Crystal & Space group & Method & Remark & Birefringence (n_e − n_o) \\
\hline
Al4Sb3As & P-43m & DFT-PBEsol & - & 0.000 \\
Sr4H3F5 & P-43m & DFT-PBEsol & - & 0.000 \\
TiIrCdAl & F-43m & AK13 & - & 0.000 \\
NaAgF6 & R-3 & DFT-r2SCAN & doubtful: two programs disagree under PBEsol & -0.018 \\
Ca2WSeO8 & I-4 & DFT-PBEsol & - & -0.015 \\
SrPbCl4 & P4/mmm & DFT-PBEsol & doubtful: two programs disagree under PBEsol & -0.035 \\
Na3ReO4 & I-42m & DFT-r2SCAN & doubtful: two programs disagree under PBEsol & -0.094 \\
InGa2AlO6 & R-3 & DFT-PBEsol & - & -0.172 \\